With HSE06@PBE, we obtain for a sheet of Sb2Se3 a conduction band minimum below the vacuum level of 4.6 eV.

Calculations on a sheet of BiSbS3 in C2/m (2 layers) with HSE06@PBE yield an IP of 6.2 eV.

With PBE, we obtain for the (100) surface plane of PdIr2 in I4/mmm (film 4.1 angstroms in thickness) an average nearest-neighbor distance of 2.583 angstrom, a film thickness measured between the outermost atomic centers of 2.856 angstrom and a minimum atomic pair distance r_min of 2.448 angstrom.

Calculations on Cu substituting for Au in B2 MgAu in Pm-3m (1 in 16) with r2SCAN yield a density of states within about 0.4 eV of the Fermi energy of 0.267 states/eV per atom.

Calculations on a sheet of WO2F2 in Cmcm (1 layer) with rev-vdW-DF2 yield a conduction band minimum below the vacuum level of 6.6 eV.

With PBE+D3(BJ), we obtain for HfSSe in P2_1/m an a of 5.972 angstrom, a b-axis length of 3.660 angstrom, a c-axis length of 6.324 angstrom, a density ρ of 6.958 g/cm^3, an average nearest-neighbor distance of 2.573 angstrom and a conventional unit-cell parameter β of 90.72 deg.

Calculations on the (110) surface of CsKSnCl6 in F-43m (11.2 Å film) with WC yield a conduction band minimum below the vacuum level of 4.7 eV.

With AM05, we obtain for Re4TiZr in P6_3mc (remark: doubtful: it includes the strain energy of another functional's geometry) a mixing enthalpy with respect to P63/mmc ZrRe2 and P63/mmc TiRe2 of 4.035 meV atom⁻¹.